Task: estimate the DFT (PBEsol) result for silica (SiO<sub>2</sub>) (P3<sub>1</sub>21, no. 152) (α-quartz structure, in hydrostatic tension).
Answer: negative pressure −P at an average linear strain of 4% 5.32 GPa, negative pressure −P at an average linear strain of 6% 11.7 GPa, negative pressure −P at an average linear strain of 8% 16.9 GPa, negative pressure −P at an average linear strain of 10% 21.1 GPa, negative pressure −P at an average linear strain of 12% 24.3 GPa and negative pressure −P at an average linear strain of 14% 26.6 GPa